Computed values

Within r2SCAN+rVV10, trigonal In3Se4 [P-3m1] is found to have an average volume per atom of 28.9 A^3/atom.
tetragonal NaMgBi [P4/nmm] was studied in r2SCAN+rVV10, where its density equals 4.99 g/cc, its energy relative to the most stable decomposition products equals -96 meV atom⁻¹ and its E_coh equals 2.35 eV per atom.
hexagonal PtPb [P63/mmc] was studied in r2SCAN+rVV10, where its intraband plasma frequency maximised over crystal directions equals 7.59 eV and its ħω_p,max − ħω_p,min equals 2.14 eV.
Within r2SCAN+U, with Yb²⁺ and U = 5 eV, tetragonal Yb4As2O [I4/mmm] (U: 5, valence: 2) is found to have a highest filled 4f level in r2SCAN+U of -0.6 eV.
delafossite AgFeO2 [R-3m] was studied in r2SCAN+rVV10, where its effective mass of electrons equals 1.49 mₑ.
Within HSE06, KScTe2 [R3m] is found to have a calculated energy gap of 1.61 eV.
tetragonal Pd5H4 [I4/m] was studied in r2SCAN, where its average volume per atom equals 9.4 A^3/atom.
Within r2SCAN+rVV10, tetragonal bismuth oxysulfide (Bi2O2S) [I4/mmm] is found to have a ΔH_f of -1.11 eV per atom.
Tl2MgSiSe4 [Cm] was studied in an optimally tuned hybrid with spin-orbit coupling, where its calculated energy gap equals 2.20 eV.
Within r2SCAN, orthorhombic Pa3Ru3Ga8 [Immm] (remark: the magnetic order is undecided) is found to have a largest atomic magnetic moment of 0.84 Bohr magnetons, a μ_0M_s of 0.05 T, an absolute DOS spin polarization at E_F of 7 % and an energy change from FM to the most stable non-FM ordering of 0.0 meV per magnetic atom.
weissbergite (thallium antimony sulfide) [P-1] was studied in r2SCAN, where its minimum direct band gap in r2SCAN (starting point of the model) equals 1.40 eV. Experiment gives it a smallest direct gap of 1.69 eV (300 K, reflectivity).
Within an optimally tuned hybrid (PBE-based), triclinic RbI2 [P-1] is found to have a tuned amount of Fock exchange in the short range of 61.7 % and a spread of the WF selected for tuning of 2.41 Å².
Cs2BaBiH [P4/mmm] (element: Ba) was studied in PET-MAD, harmonic (on a structure that the potential relaxed and DFT didn't), where its lowest Γ-point optical phonon frequency from a machine-learned potential (negative if imaginary) equals -380 1/cm, its highest Γ-point phonon frequency without LO-TO splitting (machine-learning potential) equals 783 1/cm, its minimum phonon frequency over cell-doubling q-points with a machine-learned interatomic potential (negative values denote imaginary frequencies) equals -347 1/cm, its most negative phonon frequency (MLIP, 0 if no imaginary modes) equals -380 1/cm and its maximum phonon frequency (machine-learning potential) equals 899 1/cm.
Within r2SCAN+rVV10, 3R-MoS2 [R3m] is found to have a ΔH_f of -0.99 eV per atom. As measured, MoS2 (2H, P63/mmc) has a formation enthalpy of -276.14 kJ/mol, or -0.95401 eV/atom (298 K).
Within r2SCAN, BaNbO2N [Ima2] is found to have a r2SCAN high-frequency relative permittivity of 8.74.
Within r2SCAN+rVV10 with independent particles and r2SCAN+rVV10's gap, GeAsTe3 [R-3] is found to have a high-frequency dielectric constant ε_∞ in the independent-particle approximation of 22.97 and a spread of the absorption onset energy E_onset between polarisations of 0.06 eV.
AgBiS2 [Fd-3m] was studied in an optimally tuned hybrid (PBE-based, with a spin-orbit correction), where its calculated band gap indirectness (E_dir − E_g) from the optimally tuned hybrid equals 0.65 eV.
Within Slack's formula on r2SCAN+rVV10's elastic constants, SrTh2N2F4 [I4/mmm] is found to have a phonon thermal conductivity at room temperature (Slack model) of 6.4 W/m·K.
Na4Li3Mo3O12Cl [P-43n] was studied in r2SCAN, where its ΔH_f equals -2.24 eV per atom.
Within HSE06 with spin-orbit coupling, WSeBr4 [Cc] is found to have a HSE06 k-linear spin-splitting coefficient at the VBM of 0.26 eV Å, a HSE06-calculated overall uniaxial share of spin polarisation at the conduction band edge of 90 %, a direct–fundamental bandgap difference ΔE_g in HSE06 with SOC of 0.06 eV, an overall weight of one spin axis in the VB-edge spin texture with the HSE06 hybrid functional of 88 % and a valley splitting at the valence band maximum (HSE06) of 0.000 meV.
Within PBEsol, orthorhombic NiSi2P3 [Cmc21] is found to have an average linear CTE at room temperature from full quasi-harmonic PBEsol calculations of 3.4 ppm/°C and a degree of compensation of positive thermal expansion by NTE modes at room temperature, calculated with PBEsol of 36 %.
Within r2SCAN+rVV10, orthorhombic K2SiP2 [Ibam] (remark: without LO-TO splitting) is found to have a highest-frequency Γ mode without LO–TO splitting of 489 1/cm.
trigonal TiTa2S6 [P-31m] was studied in r2SCAN, where its ⟨σ_abs⟩/V over the 700–1350 nm band for a small sphere in H₂O equals 8.2 μm² per μm³ and its ⟨σ_abs⟩/V over the 400–700 nm band for a small sphere in H₂O equals 21.7 μm² per μm³.
Within r2SCAN, rhombohedral AuCrS2 [R-3m] is found to have a largest atomic magnetic moment of 2.74 Bohr magnetons, a μ_0M_s of 0.00 T and an energy change from FM to the most stable non-FM ordering of -5 meV per magnetic atom.